RaPb(SO4)2 (Pmc21) was studied in r²SCAN, where its hole effective mass along b equals 9.4 m₀, its hole effective mass along the a axis equals 9.6 m₀ and its effective hole mass along the crystallographic c axis equals 13 m₀.
Within r2SCAN+U, NaSnMoF₆ (P-31c) is found to have an effective mass of holes in the a–b plane of 2.0 m₀ and an effective hole mass along the crystallographic c axis of 1.5 m₀.
Within r²SCAN, NpTi₂O₆ (C2/m) is found to have a valence-band hole effective mass at an angle of 13° to c of 18 m₀ and a hole effective mass at 13° from the normal to the bc plane of 45 m₀.
Within r2SCAN+rVV10, LiSr₂LaTe₄ (P2/m) is found to have an effective hole mass 15° away from the [101] direction of 0.54 m₀, an effective hole mass 15° away from the [10−1] direction of 1.1 m₀ and a hole effective mass along b of 1.5 m₀.
LiSm₂FeO₆ (R-3) was studied in r2SCAN+U, where its effective mass of holes in the a–b plane equals 3.3 m₀ and its effective hole mass along the crystallographic c axis equals 0.78 m₀.
PbBAsS₄ (P2₁) was studied in r2SCAN+rVV10, where its hole mass 8° off the a-axis equals 1.2 m₀, its hole effective mass along b equals 3.3 m₀ and its mh* (8° from c*) equals 3.4 m₀.
Li₂HfTiIr₂Sn₂ (P-4m2) was studied in r²SCAN, where its effective mass of holes in the a–b plane equals 0.63 m₀ and its effective hole mass along the crystallographic c axis equals 1.3 m₀.
Within r2SCAN+rVV10, Fr₂NbIBr₅ (I4mm) is found to have an effective mass of holes in the a–b plane of 2.0 m₀ and an effective hole mass along the crystallographic c axis of 1.8 m₀.